Computed values

- TaAg6Sb (space group No. 123): GGA-PBEsol density ρ 11.08 g/cc, mean nearest-neighbour (NN) spacing 2.872 Å, lattice parameter a 4.246 Å, c 7.899 Å, ⟨d_NN⟩ (Ag site, 12-fold coordination) 2.934 Å
- InGaSe2 (space group No. 227): r²SCAN density ρ 6.080 g/cc, mean nearest-neighbour (NN) spacing 2.845 Å, lattice parameter a 11.44 Å
- Sn3Se2Te (space group P-3m1), started as P-3m1: r²SCAN+rVV10 calculated E_g 0.00 eV
- Sr6AsP2At3 (space group No. 15): optPBE-vdW (remark: doubtful) CBM effective mass 0.19 m0
- Hg3Mg5S7Se (space group P3m1), +1% biaxial strain in the (0001) plane: DFT-LDA CBM effective mass 0.13 m0
- TeAsI (space group No. 11), biaxially strained by +1.2% in the (100) plane: GW (G₀W₀@r²SCAN) calculated E_g 1.43 eV
- Ti3NiS6 (space group No. 148), biaxially strained by +0.8% in the (0001) plane: GFN1-xTB (tight binding) (remark: doubtful: it relaxed to a cell whose proportions differ from the given one's by over 8%) calculated minimum direct band gap 0.069 eV
- AgCuCdSiTe4 (space group No. 82), biaxially strained by +0.8% in the (001) plane: HSE atomic volume 30.1 Å³/atom
- BaMg2Cu3 (space group No. 123): MVS calculated E_g 0.00 eV
- Pb4MgSeTe4 (space group I4/mmm): r²SCAN ΔE_f -0.61 eV/atom
- strontium trisulfide (SrS3) (space group No. 41), biaxially strained by -1.2% in the (001) plane: DFT-LDA atomic volume 22.7 Å³/atom
- Co4PtGe4 (space group No. 139): GGA-PBEsol ΔE_f 0.05 eV/atom